DFT results

[DFT-r2SCAN] Ti (P63/mmc), Rh migration by the interstitial mechanism: Rh magnetic moment at the saddle point = 0 μB, saddle-point relaxation volume = 17.3 Å3, minimum Rh-Ti distance at the transition state = 2.26 Å